{"formula": "TiHf2VO8", "sg": "C222", "case": "(100) plane strained biaxially by -2%", "xc": "OFR2", "net magnetic moment [μB per atom]": 0.08}
{"formula": "CuCr5Se8", "sg": "F-43m", "case": "(001) plane strained biaxially by -1.2%", "xc": "WC", "net magnetic moment [μB per atom]": 1.07}
{"formula": "Na2OsCl6", "sg": "R-3", "case": "(0001) plane strained biaxially by -1.5%", "xc": "LDA", "net magnetic moment [μB per atom]": 0.22}
{"formula": "Pt2PdFe9", "sg": "P4/mmm", "xc": "TM", "net magnetic moment [μB per atom]": 2.10}
{"formula": "VMnFeMg", "sg": "P-43m", "xc": "r2SCAN+rVV10", "remark": "doubtful", "net magnetic moment [μB per atom]": 1.02}
{"formula": "YHf4Mn5", "sg": "P4/mmm", "xc": "MS-PBEl", "net magnetic moment [μB per atom]": 0.68}
{"formula": "LaCoZn3", "sg": "Pm-3m", "case": "at 5 GPa", "xc": "LDA", "net magnetic moment [μB per atom]": 0.00}
{"formula": "VPtS4", "sg": "P-3m1", "xc": "GGA-PBEsol", "net magnetic moment [μB per atom]": 0.17}
{"formula": "Heusler Co2MnGa", "experimental value": "saturation moment per atom 1 μB (cubic Heusler)", "xc": "MGGAC", "net magnetic moment [μB per atom]": 1.11}
{"formula": "SrMnIrAs2", "sg": "F222", "case": "+0.8% [001] uniaxial strain", "xc": "GGA-PBEsol", "net magnetic moment [μB per atom]": 0.00}
{"formula": "CoO", "sg": "F-43m", "case": "spins up-up-down-down", "xc": "HSE", "net magnetic moment [μB per atom]": 0.00}
{"formula": "FePtPdMn", "sg": "I-4m2", "xc": "GGA-PBEsol", "net magnetic moment [μB per atom]": 0.12}
{"formula": "RuCo3GeSi3", "sg": "R3", "case": "(0001) plane strained biaxially by -3%", "xc": "r²SCAN", "net magnetic moment [μB per atom]": 0.14}
{"formula": "Sr2RuAlO6", "sg": "Fm-3m", "case": "(001) plane strained biaxially by +1%", "xc": "BEEF-vdW", "remark": "not the ground state", "net magnetic moment [μB per atom]": 0.30}
{"formula": "C2H4N2NiO4", "sg": "P21/c", "xc": "r2SCAN+rVV10", "remark": "not the ground state", "net magnetic moment [μB per atom]": 0.15}
{"formula": "DyAgCu4", "sg": "F-43m", "case": "(111) plane strained biaxially by -2%", "experimental value": "unstrained DyAgCu4 (AuBe5 type, F-43m): saturation moment per atom 1.47 μB (polycrystal, 4.2 K, extrapolated to infinite field, Faraday magnetization)", "xc": "HSE", "remark": "doubtful: the cells may be in different spin or electronic states, so their differences needn't come from the stated change", "net magnetic moment [μB per atom]": 0.83}
{"formula": "UIrPb2", "sg": "Immm", "xc": "MS1", "net magnetic moment [μB per atom]": 0.49}
{"formula": "TiOsFeAl", "sg": "F-43m", "case": "(001) plane strained biaxially by +2.4%", "xc": "LDA", "net magnetic moment [μB per atom]": 0.16}
{"formula": "NiCu", "sg": "Pm-3m", "xc": "PBEsol+SOC", "net magnetic moment [μB per atom]": 0.09}
{"formula": "Cs2MnF5", "sg": "P4/mmm", "case": "(001) plane strained biaxially by +1%", "xc": "B1WC", "remark": "not the ground state", "net magnetic moment [μB per atom]": 0.50}
{"formula": "mu-Ta7Fe6", "xc": "r²SCAN", "net magnetic moment [μB per atom]": 0.72}
{"formula": "CoCu5", "sg": "Cmmm", "case": "under an applied pressure of 5 GPa", "xc": "r²SCAN", "net magnetic moment [μB per atom]": 0.29}
{"formula": "Mo3InO9", "sg": "P6mm", "case": "uniaxial ε_[0001] = +3.6%, ε⊥ = 0", "xc": "r²SCAN", "net magnetic moment [μB per atom]": 0.08}
{"formula": "Fe5Al3", "sg": "Cmmm", "case": "-0.75% [001] uniaxial strain", "xc": "HSE", "remark": "doubtful: the cells may be in different spin or electronic states, so their differences needn't come from the stated change", "net magnetic moment [μB per atom]": 1.50}